First-principles data

formula  space group  system  functional  remark  ΔE_sub [eV]
TaV2W3 intermetallic  P4/mmm  niobium-for-tungsten substitution (Nb(W)) (next to 8 V and 6 W), substituted fraction x = 1/12  r2SCAN-L  doubtful: it includes the strain energy of another functional's geometry  0.23
TaNb2SiC4  P3m1  boron-for-carbon substitution (BC) (next to 3 Nb and 1 Si), substituted fraction x = 1/16  GGA-PBEsol  -  0.70
lanthanum zinc tin germanide La2Zn4SnGe3  C222  indium-for-germanium substitution (InGe) (4-fold site), substituted fraction x = 1/9  GGA-PBEsol  -  0.05
ReSTe  F-43m  germanium-for-rhenium substitution (GeRe), substituted fraction x = 1/16  SevenNet-0 (machine-learned potential)  -  1.14